amorphous HfO2 with 6.7 OH per nm², surface Hf atom (bonded to 6 O, and to N of the adsorbate; 3.0 Å below the adsorbate-free surface's top heavy atom) beside the adsorbed product of the step O-H* + ZrCp(NMe2)3 → O-Zr(C5H5)(NMe2)2* + HNMe2, coverage 0.84 per nm² / r2SCAN ΔSCF on r2SCAN+rVV10 geometries (remark: its lab check passed, but had no case like this; one small patch, and a learned potential made the glass; the product may have lower forms; less sure for a transition metal in a compound) / hafnium 4f7/2 core-electron binding energy shift (ΔCEBE) from the same level in the substrate 0.38 eV / Hf 4f7/2 initial-state shift vs. the substrate line 0.40 eV / final-state component of the Hf 4f7/2 CLS (referenced to the substrate line) -0.02 eV